Calculated properties

Compound & Space group & Case & Functional & Remark & Result & experimental value \\
\hline
Np$_{2}$Zr$_{3}$Si$_{4}$ & No. 193 & - & DFT (r2SCAN) & - & ρ 8.25 g/cm^3; formation energy with respect to competing phases 146 meV/atom; atomisation energy per atom 5.62 eV per atom; DOS at the Fermi level 0.53 per eV per atom & - \\
NaOH·2H$_{2}$O & No. 25 & - & r2SCAN+rVV10 & - & cell volume per atom 8.1 A^3/atom & - \\
K$_{3}$AuSn$_{2}$O$_{3}$ & No. 164 & - & vdW-DF3-opt2 & - & cell volume per atom 23.7 A^3/atom & - \\
SrCu2S2 & C2/m & - & DD-r2SCANH with spin-orbit coupling & - & E$_{g}$^dir − E$_{g}$ (DD-r2SCANH) 0.41 eV & - \\
elpasolite Cs$_{2}$NaLaI$_{6}$ & - & - & r2SCAN+rVV10 & - & ρ 4.19 g/cm^3; formation energy with respect to competing phases 27 meV/atom; atomisation energy per atom 3.27 eV per atom & Cs2NaLaI6 (elpasolite): density = 4.2 g/cm³ (approximate value, Ce-doped) \\
Zn$_{2}$VO$_{4}$ & No. 74 & - & DFT (PBE) & - & net magnetic moment μ 0.00 μB per atom & - \\
Ba$_{3}$Sr$_{2}$Fe$_{3}$O$_{12}$ & No. 1 & - & r2SCAN+U & - & ρ 5.53 g/cm^3; formation energy with respect to competing phases 52 meV/atom & - \\
Ba2Ni3F12 & R-3 & - & r2SCAN+U & the magnetic order is undecided & largest atomic magnetic moment 1.75 μB; magnetization 0.19 T; lowest energy among non-FM spin configurations, referenced to FM 0.0 meV per magnetic atom & - \\
CeNi$_{3}$Cu$_{2}$ & No. 191 & - & DFT (r2SCAN) & - & largest atomic magnetic moment 0.70 μB; magnetization 0.00 T; Fermi-level spin polarization magnitude 0.0 %; lowest energy among non-FM spin configurations, referenced to FM -26 meV per magnetic atom & - \\
Cu5F14 & P-1 & - & DFT (r2SCAN) & - & net magnetic moment μ 0.47 μB per atom & - \\
CaMnIrO$_{6}$ & No. 149 & transition: Néel & PBE force theorem & - & Curie–Weiss temperature from the magnetic force theorem -520 K; magnon bandwidth from the magnetic force theorem 184 meV; force-theorem magnon velocity 15.2 km/s & - \\
K$_{2}$Ba$_{2}$V$_{3}$F$_{12}$ & No. 147 & - & r2SCAN+U & - & net magnetic moment μ 0.00 μB per atom & - \\